When a pair made of Al replacing Si and a C interstitial in 4H-CSi (4H polytype, charge +3, Cs symmetry, local vibrational mode: the highest of 7 found about its light atoms, an asymmetric C-C-C stretch) is calculated with DFT-r2SCAN (remark: further local modes may be missing), the share of the mode's kinetic energy (on the defect's C) is 0.65, the share of the mode's kinetic energy (on a C 1.32 Å from the defect's C) is 0.24, the share of the mode's kinetic energy (on a C 1.35 Å from the defect's C) is 0.10 and the angle of the motion from the c axis (for the defect's C) is 36 degrees.
When a Zn atom (with a share of the trapped electrons; neighbours O at 1.99, 2.02 and 2.05 Å; nearest metal In at 2.74 Å; 3.77 Å from the defect) at interstitial H (charge -1; as a hydroxyl; nearest metals Zn at 2.4 Å, Zn at 2.5 Å, Zn at 2.7 Å, Zn at 2.8 Å and In at 2.8 Å) in amorphous indium-zinc oxide (1:5 In:Zn) is calculated with DFT-r2SCAN (remark: such values missed their lab check; a learned potential made the glass; it may ionize in a larger cell; metals trap two of the electrons, and in HSE06 such forms are almost never as stable as charge +1; includes a lasting rearrangement of the glass), the quadrupole coupling C_Q of ⁶⁷Zn is 13.4 MHz and the field-gradient asymmetry η is 0.19.
We ran PBEsol on r²SCAN geometries on vanadium diffusing by the vacancy mechanism in RuSi (Pm-3m) (on Si's site, paired with a vacancy of Si, rich limits set by the pure elements or spontaneous vacancies, ignoring other compounds) (remark: the same calculation in r2SCAN missed its lab check; the lone guest isn't fully relaxed; a moment differs between the k-meshes; diffusion in real samples may be far faster) and found that its activation energy of diffusion with equilibrium vacancies (Ru-rich) is 3.77 eV and its activation energy of diffusion with equilibrium vacancies (Si-rich) is 4.69 eV.
When a Zn atom (neighbours O at 1.92, 1.96, 2.04 and 2.04 Å; nearest metal Ga at 2.89 Å; 2.39 Å from the defect) at an O vacancy (charge +2; the missing O was bonded to 2 In, 1 Ga and 1 Zn; nearest metals Ga at 2.1 Å, Zn at 2.4 Å, In at 2.4 Å, In at 2.7 Å and Ga at 3.0 Å) in amorphous In-Ga-Zn-O (In:Ga:Zn = 2:1:2) is calculated with r²SCAN ΔSCF (remark: not checked against measurements; a learned potential made the glass; includes a lasting rearrangement of the glass; without the cell's charged background, about 0.2 eV higher per unit of positive charge), the core-level Zn 2p binding-energy shift (relative to its element's mean in the defect-free film) is 0.34 eV.
When the dissociation step Mo(PF3)6(ad) → Mo(PF3)5(ad) + PF3(ad) on β-Mo2N(001) with mixed Mo/N termination is calculated with r²SCAN+rVV10//rev-vdW-DF2 (remark: the same calculation in rev-vdW-DF2 missed its lab check; a lower path, on which other bonds change too, may exist; only an estimate, as no saddle converged; further bonds break past the saddle), the activation barrier from the adsorbed reactant is 0.64 eV and the energy of the transition state relative to the gas-phase reactant is -0.26 eV.
We ran RPBE//r²SCAN+rVV10 on the reaction P (adatom) + Si (top layer) → P (top layer) + Si (adatom) (an adatom's exchange into the top layer) on clean Si0.75Ge0.25(001)-(2×1) surface of a layer commensurate with the silicon lattice (−1.0% in-plane strain) (2.36 nm² cell) (remark: not checked against measurements; may be too high, as neighbouring dimers tilt alike at a saddle; one random arrangement of the alloy) and found that its activation barrier (largest rise from a minimum to a saddle) is 1.06 eV and its reverse barrier (largest rise from a minimum to a saddle) is 0.95 eV.
We ran DFT-r2SCAN on one bromine atom introduced into the amorphous Ti42Si8N50 structure (in one cell, at the most stable site, with nearby atoms Ti 2.53, Ti 2.61, Ti 2.65, N 2.80, Ti 2.81 Å away, without zero-point energy) (remark: not checked against measurements; the glass itself settled at a site, which makes this unsure; a cell of the glass isn't fully settled; a most stable site has a host atom moved to another place, and a lower one may have been missed; a learned potential made the glass) and found that its solution energy at the most stable site (per atom, from Br2 gas) is -1.52 eV.
When Pd replacing Ga in CuAu-ordered AlAs2Ga (P-4m2) (an ordered alloy) is calculated with DFT-HSE06 (remark: less sure for a partly filled d or f shell), the transition level above valence band (+1/0) is 0.24 eV, the transition level below conduction band (+1/0) is 1.60 eV, the transition level above valence band (0/-1) is 0.67 eV, the transition level below conduction band (0/-1) is 1.18 eV, the transition level above valence band (-1/-2) is 1.36 eV and the transition level below conduction band (-1/-2) is 0.49 eV.
When a wurtzite AlN(0001) capacitor with shorted RuAl(110) electrodes (8 cation planes thick, CsCl-type RuAl strained to fit the film, abrupt single-domain model, polarized from bottom to top, with one N moved from the film's outermost layer into the electrode at the bottom interface, one per 83 Å², neutral cell, planes counted from the interface that the polarization points away from) is calculated with r²SCAN+rVV10 (remark: not checked against measurements; the electrode is strained by up to 6.2%), the mean cation Bader charge in cation plane 1 is 2.33 e, the mean cation Bader charge in cation plane 2 is 2.40 e, the mean cation Bader charge in cation plane 3 is 2.40 e, the mean cation Bader charge in cation plane 4 is 2.40 e, the mean cation Bader charge in cation plane 5 is 2.40 e and the mean cation Bader charge in cation plane 6 is 2.40 e.
When the reaction SiH2I2* → SiHI2* + H* on Ni-terminated δ-Ni2Si(100) (axes b < a < c) precovered with 2.9 CH2CHCH2 per nm² (1.05 nm² cell) is calculated with r²SCAN+rVV10//rev-vdW-DF2 (remark: the same calculation in rev-vdW-DF2 missed its lab check on clean surfaces' barriers; the layer rearranges into a higher form than its reference, and a lower one may exist), the reverse activation barrier from the separately adsorbed products is 0.68 eV, the energy of the transition state relative to the gas-phase reactant is -1.54 eV and the energy of the transition state less that on the clean surface, both relative to the gas is 1.21 eV.
We ran RPBE on r²SCAN geometries on Mn migration by the vacancy mechanism in Ni2Al3 (P-3m1) (on Al's site, paired with a vacancy of Al, rich limits set by the pure elements or spontaneous vacancies, ignoring other compounds) (remark: the same calculation in r2SCAN missed its lab check; an upper bound; diffusion in real samples may be far faster) and found that its activation energy of diffusion with equilibrium vacancies (Ni-rich) is 2.40 eV and its activation energy of diffusion with equilibrium vacancies (Al-rich) is 3.39 eV.
When an O atom (bonded to 1 In, 1 Ga and 1 Zn at 1.84 to 2.19 Å) in amorphous In-Ga-Zn-O (In:Ga:Zn = 2:3:1) (defect-free, quenched sample 8) is calculated with r²SCAN with semicore states (remark: such values missed their lab check; a learned potential made the glass), the quadrupole coupling C_Q of ¹⁷O is 4.00 MHz.
When a Ga atom (bonded to 4 O; 3.69 Å from the defect) at interstitial H (charge -1; as a hydroxyl; nearest metals Ga at 2.3 Å, Zn at 2.6 Å, Ga at 2.6 Å, In at 2.8 Å and Zn at 2.9 Å) in amorphous In-Ga-Zn-O (In:Ga:Zn = 1:4:1) is calculated with DFT-r2SCAN (remark: such values missed their lab check; a learned potential made the glass; metals trap two of the electrons, and in HSE06 such forms are almost never as stable as charge +1; includes a lasting rearrangement of the glass), the quadrupole coupling C_Q of ⁷¹Ga is 16.5 MHz and the field-gradient asymmetry η is 0.69.
When a pair made of Mn replacing Ga and a N interstitial in wurtzite GaN (charge 0, spin 5/2, about C1 symmetry, nucleus: Ga with 4 N at 1.93 to 1.96 Å, 3.1 Å from the atom with the most spin) is calculated with DD-PBE0 on HSE06 geometries (remark: a state with opposed spins is lower; not HSE06's ground state), the quadrupole coupling eQVzz/h of ⁶⁹Ga is 6.38 MHz and the net spin on the atom (in its Voronoi cell) is 0.007 electrons.
We ran HSE06 ΔSCF on r²SCAN+rVV10 geometries on a C atom (bonded to 2 H and 2 C; C-C 1.53 to 1.54 Å) of intact adsorbed BuPO3H2 on amorphous Al2O3 with 7.2 OH groups/nm² (coverage 0.45 per nm²) (remark: its lab check passed, but had no case like this; one small patch, and a learned potential made the glass; the surface is metastable, as it has a lower form) and found that its core-level C 1s binding energy (from the vacuum level of the adsorbate-free surface, calibrated to one measured line) is 290.61 eV.
We ran r²SCAN on HSE06 geometries on a pair made of Al replacing Si and B replacing Si in zircon-type HfO4Si (charge -1, spin 1/2, about Cs symmetry, nucleus: B with 4 O at 1.45 to 1.62 Å, part of the defect, 1.62 Å from the atom with the most spin) (remark: in a test radical the isotropic part was over 25% off the all-electron value) and found that its isotropic ¹¹B hyperfine coupling a is -15.8 MHz and its axial ¹¹B hyperfine coupling b (A∥ = a + 2b) is 2.19 MHz.
When acetic acid adsorbed on GaAs(110), with one OH on each top Ga and one H on each top As (coverage 0.74 per nm², intact) is calculated with HSE06-D3//r²SCAN+rVV10 (remark: not checked against measurements; the surface is metastable, as it has a lower form), the adsorption energy (negative if bound) is -0.92 eV.
When an O atom (bonded to 1 In and 2 Ga; 3.20 Å from the defect) at an O vacancy (charge 0; the missing O was bonded to 2 In and 1 Ga; nearest metals In at 1.8 Å, Ga at 1.8 Å, In at 2.5 Å, Ga at 3.6 Å and Ga at 3.6 Å) in amorphous indium-gallium oxide (1:2 In:Ga) is calculated with DFT-r2SCAN (remark: such values missed their lab check; a learned potential made the glass), the quadrupole coupling C_Q of ¹⁷O is -4.11 MHz and the field-gradient asymmetry η is 0.75.
We ran r²SCAN-D4/SMD//B3LYP-D4 on neutral Si–O bond hydrolysis in SiF3–OSi(OH)3 (SiO2 cluster model) in water (1 further explicit water, in pure water, associative path) (remark: this method missed its lab check) and found that its Gibbs energy of the reactant complex relative to the separated reactants (25 °C) is 2.6 kJ/mol, its Gibbs energy of the first transition state relative to the separated reactants (Si-O forms, 25 °C) is 17.7 kJ/mol, its Gibbs energy of the first intermediate relative to the separated reactants (adduct, 25 °C) is 10.1 kJ/mol, its Gibbs energy of the second transition state relative to the separated reactants (H transfer, 25 °C) is 22.5 kJ/mol, its Gibbs energy of the second intermediate relative to the separated reactants (adduct, 25 °C) is 17.1 kJ/mol and its Gibbs energy of the third intermediate relative to the separated reactants (adduct, 25 °C) is 25.5 kJ/mol.
When an ordered monolayer of the carboxylic acid C7H5F9O2 (R-COOH → RCOO* + ½ H2, R = 1H,1H,2H,2H-perfluorohexyl) on Ir(111) (clean surface) (3.14 molecules per nm², 2 per cell) is calculated with r²SCAN+rVV10 on rev-vdW-DF2 geometries (remark: not checked against measurements), the work function of the uncoated surface is 5.65 eV.
When a freestanding SnO2 thin film with (001) surfaces and 3 cation layers derived from the orthorhombic α-PbO2-type structure (Pbcn) (indexed on a 4.7 × 5.7 × 5.2 Å cell, bare) is calculated with r²SCAN+rVV10 (remark: not checked against measurements), the spacing between cation layers 1 and 2 (counted from the surface, mean of both faces) is 2.614 Å.
When an In atom (neighbours O at 2.07, 2.16, 2.23 and 2.24 Å; nearest metal In at 3.17 Å; 1.92 Å from the defect) with the most spin in its sphere at an O vacancy holding one H (charge 0; as H on metal; the missing O was bonded to 2 In and 1 Zn; nearest metals In at 1.9 Å, In at 2.1 Å, Zn at 2.1 Å, Ga at 3.3 Å and Zn at 3.4 Å) in InGaZnO4 quenched into the amorphous state at 3 K ps⁻¹ is calculated with LAK on r²SCAN geometries (remark: a learned potential made the glass; it may ionize in a larger cell; this form is never the stable one in HSE06), the net s spin on the atom (in its PAW sphere) is 0.120 electrons, the net p spin on the atom (in its PAW sphere) is 0.057 electrons and the net d spin on the atom (in its PAW sphere) is 0.001 electrons.
When one oxygen atom introduced into the amorphous Ni50Zr50 structure (in one cell, at the highest saddle of the easiest endless path, with nearby atoms Ni 1.92, Zr 2.05, Zr 2.09, Zr 2.45 Å away, without zero-point energy) is calculated with RPBE on rescaled r²SCAN geometries (remark: not checked against measurements; for H in metallic glasses such barriers are mostly above the measured ones; a learned potential made the glass), the activation energy of permeation (per atom, from triplet O2 gas) is -2.96 eV and the activation energy of diffusion is 1.50 eV.
When gaseous Ge(hmds)2 (name: bis(bis(trimethylsilyl)amido)germanium) is calculated with binary-encounter-Bethe (BEB) theory on G0W0 levels//ωB97X-D3(BJ) (remark: not checked against measurements), the electron-impact ionization rate coefficient (Maxwellian electrons, kT = 2 eV) is 1.7e-15 m³/s, the electron-impact ionization rate coefficient (Maxwellian electrons, kT = 3 eV) is 1.4e-14 m³/s, the electron-impact ionization rate coefficient (Maxwellian electrons, kT = 5 eV) is 8.7e-14 m³/s and the electron-impact ionization rate coefficient (Maxwellian electrons, kT = 10 eV) is 4.5e-13 m³/s.